First-principles data

According to PBEsol+D3(BJ), the (010) face of As2 B4 P1 Sb1 in Cm, monoclinic (6.8 Å thick layer) (remark: doubtful: it includes the strain energy of another functional's geometry) has an E_surf of 1.93 J m⁻².

At the rMS-RPBEl level, Rh1 Ru1 Zr4 in P4/mmm, tetragonal shows a N(E) within ~0.2 eV of E_F of 0.782 states/eV per atom.

At the DFT-PBEsol level, the (10-10) face of O8 Si1 Sr1 V2 in P-3, trigonal (9.2 Å thick layer) shows a ⟨d_NN⟩ of 1.733 Å, a distance between the top and bottom atomic planes of the slab of 11.25 Å and a minimum nearest-neighbour distance of 1.576 Å.

According to PET-OMat-S (machine-learned potential), V_{N}[0] (site 1 of 3) in C3 Hf5 N3 Zr1 in P3m1, trigonal (36-atom simulation cell, with respect to the elemental phases) has an E_form of 3.24 eV.